Formula  Symmetry  Case  Theory  Remark  Formation energy E_f [eV]
monoclinic ordered Sn0.5Ge0.5Te  #6  neutral Ge-on-Sn antisite (Ge_Sn) (site 2 of 2), 32-atom simulation cell, with respect to the elemental phases  PET-OMAD-S (machine-learned potential)  -  0.4
trigonal TiHf2Se3Te3  #156  neutral Te vacancy (V_Te) (site 3 of 3), 36-atom simulation cell, with respect to the elemental phases  HSE06+D3(BJ)  doubtful: it includes the strain energy of another functional's geometry  3.2
monoclinic In5Co2Zr2Hf2  #10  neutral Zr-on-Co antisite (Zr_Co), 33-atom simulation cell, with respect to the elemental phases  DFT (PBEsol)  -  3.3
rhombohedral VZrHfS6  #146  neutral Hf vacancy (Vac_Hf), 36-atom simulation cell, with respect to the elemental phases  rVV10  -  5.7
monoclinic AuCsI4O12  #5  neutral O vacancy (V_O) (site 4 of 6), 36-atom simulation cell, with respect to the elemental phases  DFT (LDA)  doubtful: it includes the strain energy of another functional's geometry  1.1
cubic Pd7Y  #225  neutral Y vacancy (V_Y), Pd-rich limit, 32-atom supercell  optPBE-vdW  doubtful: it includes the strain energy of another functional's geometry  0.5
monoclinic GaIn6ScN8  #12  neutral Sc-on-In antisite (Sc_In) (site 3 of 3), 32-atom simulation cell, with respect to the elemental phases  optB88-vdW  doubtful: it includes the strain energy of another functional's geometry  -4.9
Mg14AgIn  P4/mmm  neutral N interstitial, 32-atom cell, from the pure elements  PET-OMat-S (machine-learned potential)  -  -1.4
orthorhombic Pt13Fe3  #38  neutral Pt vacancy (V_Pt) (site 4 of 7), Fe-rich limit, 32-atom supercell  DFT (LDA)  doubtful: it includes the strain energy of another functional's geometry  1.6
CaNi5  P6/mmm  neutral Ca vacancy, 36-atom cell, Ni-rich  DFT (PBEsol)  -  3.2
hexagonal ordered Hf0.5Ti1.5C  #194  neutral Hf vacancy (V_Hf), 48-atom simulation cell, with respect to the elemental phases  hybrid DFT (HSE06)  doubtful: it includes the strain energy of another functional's geometry  2.7
rhombohedral Sc8As3PTe3  #166  neutral As-on-Te antisite (As_Te), 30-atom simulation cell, with respect to the elemental phases  SevenNet-0 (machine-learned potential)  -  -0.1
cubic Zn4PdSc  #216  neutral Sc vacancy (V_Sc), 24-atom simulation cell, with respect to the elemental phases  DFT (r2SCAN)  -  1.1
rhombohedral IrCa2B  #160  neutral Ir vacancy (V_Ir), 28-atom simulation cell, with respect to the elemental phases  hybrid DFT (HSE06)  doubtful: it includes the strain energy of another functional's geometry  2.2
tetragonal Pt3Mg  #139  neutral Mg vacancy (V_Mg), Mg-rich limit, 32-atom supercell  SevenNet-0 (machine-learned potential)  -  3.2
Sr2As  I4/mmm  neutral As interstitial, 30-atom cell, As-rich  hybrid DFT (HSE06)  doubtful: it includes the strain energy of another functional's geometry  -1.0
tetragonal AlIn6Sb7  #119  neutral Sb vacancy (V_Sb) (site 2 of 4), 28-atom simulation cell, with respect to the elemental phases  AM05  doubtful: it includes the strain energy of another functional's geometry  2.1
PbAl2ZrO6  R3  neutral Zr-on-Pb antisite, 70-atom cell, from the pure elements  DFT (PBEsol)  -  -1.3
monoclinic Ni5Pt7  #10  neutral Ni vacancy (V_Ni) (next to 6 Ni and 6 Pt), Pt-rich limit, 24-atom supercell  PET-OMat-S (machine-learned potential)  -  1.2
orthorhombic Pd4Sr3Sb4  #71  neutral Sb vacancy (V_Sb) (5-fold site), 33-atom simulation cell, with respect to the elemental phases  DFT (r2SCAN)  -  2.9
AuSn3Sb  P1  neutral Sn interstitial, 30-atom cell, from the pure elements  MACE-MPA-0 (machine-learned potential)  -  1.1
Cu2Cr3SbS8  R-3m  neutral S interstitial, 28-atom cell, from the pure elements  MACE-MPA-0 (machine-learned potential)  -  2.2
orthorhombic Y5Ge3  #69  neutral C interstitial (C_i), Y-rich limit, 32-atom supercell  N12  doubtful: it includes the strain energy of another functional's geometry  0.7
Nb2MoAlC2  P3m1  neutral Mo-on-Al antisite (next to 6 Al, 3 Mo and 3 Nb), 48-atom cell, from the pure elements  DFT (PBEsol)  doubtful  1.6
orthorhombic CuInTe2 (copper indium telluride)  #31  neutral Cu-on-Te antisite (Cu_Te) (next to 3 Cu and 1 In), 32-atom simulation cell, with respect to the elemental phases  DFT (PBEsol)  doubtful: a label or description may not fit the structure that was computed  1.8
Au6AgSn5  Pm  neutral Sn vacancy (site 1 of 5), 24-atom cell, from the pure elements  DFT (r2SCAN)  -  0.9
orthorhombic ordered Mg0.75Hg0.25S  #65  neutral S-on-Hg antisite (S_Hg), 32-atom simulation cell, with respect to the elemental phases  r²SCAN+D3(BJ)-ATM  -  1.9
Pd6Sn2P  P31m  neutral C interstitial, 27-atom cell, from the pure elements  DFT (r2SCAN)  -  3.7
tetragonal Pt3ScLa2Si4  #115  neutral Sc-on-Pt antisite (Sc_Pt) (5-fold site), 30-atom simulation cell, with respect to the elemental phases  r²SCAN+SOC  doubtful: it includes the strain energy of another functional's geometry  2.8
trigonal Ga2Mo3VC2  #156  neutral Mo-on-vanadium antisite (Mo_V), 32-atom simulation cell, with respect to the elemental phases  DFT (r2SCAN)  -  0.9
monoclinic Ta2Al4C5  #12  neutral Al vacancy (V_Al) (4-fold site), 33-atom simulation cell, with respect to the elemental phases  r²SCAN+SOC  doubtful: it includes the strain energy of another functional's geometry  4.6
WMo3Se6Te2  Imm2  neutral W-on-Se antisite (site 1 of 3), 24-atom cell, from the pure elements  r²SCAN+rVV10  -  6.1